With vdW-DF-C09, we obtain for the MnPdS2 (10-10) surface (R-3m) (4.5 Å thick) (remark: doubtful: it includes the strain energy of another functional's geometry) a surface energy of 1.17 J/m2.